Calculated properties

Compound & Space group & Theory & Bulk modulus [GPa] \\
\hline
Ag2SnSTeSe & Cc, monoclinic & optPBE-vdW & 39 \\
Ir$_{5}$Re & Cmmm & HSE06 & 397 \\
CdHg$_{4}$Mg$_{2}$Te$_{7}$ & R3m & PET-OMat-S+D3(BJ) (machine-learned potential) & 39 \\
AlGaO$_{4}$Pb & P4/nbm & MACE-MPA-0 (machine-learned potential) & 64 \\
InGa2Al2N5 & R3m & SevenNet-l3i5 (machine-learned potential) & 162 \\
Al$_{5}$In$_{3}$P$_{6}$Sb$_{2}$ & R3m & PET-MAD-S 1.6 (machine-learned potential) & 67 \\
GaIr$_{2}$Zr & P4/mmm & PBEsol & 228 \\
CaGaMgO$_{6}$Pt & R3 & MACE-MPA-0 (machine-learned potential) & 141 \\
Hf6Te3Se & Amm2 & rVV10 & 52 \\
Ga$_{2}$N$_{5}$Y$_{3}$ & R3m & MACE-MPA-0 (machine-learned potential) & 99 \\
IrNiRhW & I$\bar{4}$m2 & PET-OMat-S (machine-learned potential) & 288 \\
AgCaMgY & F$\bar{4}$3m & HSE06 & 40 \\